crystal & symmetry & theory & result \\
\hline
monoclinic Br4 Hg1 In4 & C2/m, no. 12 & r²SCAN+rVV10 shifted to the HSE06 gap & refractive index at 589 nm (along b) 2.73; refractive index at 589 nm (at 10° from a) 3.71; refractive index at 589 nm (nearly perpendicular to the ab plane) 4.33 \\
AuTc(PO4)2 & P-1 & r²SCAN shifted to the HSE06 gap & refractive index at 589 nm (at 48° from b) 2.07; refractive index at 589 nm (at 39° from a) 2.42; refractive index at 589 nm (at 30° from c) 3.58 \\
monoclinic Br4 I1 In1 & C2/c, no. 15 & r²SCAN+rVV10 shifted to the HSE06 gap & refractive index at 589 nm (along b) 1.86; refractive index at 589 nm (at 11° from c) 1.87; refractive index at 589 nm (at 18° from a) 2.58 \\
orthorhombic Ag1 O4 Pd1 Rh1 & Imma, no. 74 & r²SCAN shifted to the HSE06 gap & refractive index at 589 nm (along a) 3.68; refractive index at 589 nm (along b) 3.80; refractive index at 589 nm (along c) 4.85 \\